transition-state theory on r²SCAN+rVV10 gives a single Co adatom on Cu(111) with Mg in a quarter of its top layer (remark: not checked against measurements; the added element's arrangement is assumed) a rate per path of hopping in the easiest direction (25 °C) of 6.8 s⁻¹, a rate per path of hopping in the easiest direction (100 °C) of 1600 s⁻¹, a rate per path of hopping in the easiest direction (250 °C) of 860000 s⁻¹ and a rate per path of hopping in the easiest direction (400 °C) of 2.8e+07 s⁻¹.
transition-state theory on RPBE with r²SCAN+rVV10's prefactor predicts that a single Au adatom on Ru(0001) under 1.5% of biaxial tension (remark: not checked against measurements) has a rate per path of hopping in the easiest direction (25 °C) of 2.8e+10 s⁻¹.